Calculated properties

| compound | symmetry | method | remark | formation energy per atom [eV atom⁻¹] |
|---|---|---|---|---|
| rhombohedral ordered Sn0.5Si0.125Ge0.375 | R3m | PET-OMAD-S (machine-learned potential) | - | 0.1 |
| monoclinic SrCd2PbTeSe3 | Pm | PBEsol | - | -0.8 |
| cubic MgInBi | F-43m | LDA | - | -0.1 |
| tetragonal Sc2AgSi2 | P4/mbm | PET-OMAD-S (machine-learned potential) | - | -0.7 |
| La2Pd2PSbO2 | P4mm | optPBE-vdW | - | -2.0 |
| tetragonal AgAlSnTe4 | I-4 | LDA | doubtful: it includes the strain energy of another functional's geometry | -0.2 |
| rhombohedral Cs4BeAs2 | R-3m | LAK | doubtful: it includes the strain energy of another functional's geometry | -0.5 |
| Mg4SiGeO8 | F-43m | MS1 | - | -2.7 |
| monoclinic Sc2ZnSnN4 | Pm | MACE-MPA-0+D3(BJ) (machine-learned potential) | - | -0.9 |
| tetragonal Y2PdRh | P4/mmm | PBEsol | - | -0.8 |
| monoclinic ScVO4 | P2/c | PBEsol | - | -2.9 |
| rhombohedral Al5N4Sb | R3m | r²SCAN | - | -1.2 |
| tetragonal ordered InP0.6Sb0.4 | I-4m2 | PET-OMAD-S (machine-learned potential) | - | -0.1 |
| tetragonal B2NP | I-42d | PBEsol | - | -0.5 |
| monoclinic YLu2F3Br6 | C2/m | PET-MAD-S 1.6+D3(BJ) (machine-learned potential) | - | -3.0 |
| hexagonal Sc3Ru3BP2 | P-62m | PET-OMat-S (machine-learned potential) | - | -1.0 |
| tetragonal Sc2BiO2 | I4/mmm | HSE06 | - | -2.7 |
| Ba2AlTaO6 | P4/mmm | r²SCAN | - | -3.3 |
| trigonal ordered Cd0.5Hg0.5S | P3m1 | LDA | - | -0.5 |
| tetragonal LiCd2AlSe4 | I-4 | r2SCAN+D4 | doubtful: it includes the strain energy of another functional's geometry | -1.0 |
| Ca4Zn3CdSi4 | Imm2 | r²SCAN | - | -0.5 |
| monoclinic ordered Al0.5In0.5GaO3 | Cm | rVV10 | - | -2.1 |
| Ni2In | Fd-3m | optB88-vdW | - | 0.0 |
| CuAgCdSnSSe3 | P1 | PET-OMAD-S (machine-learned potential) | - | -0.3 |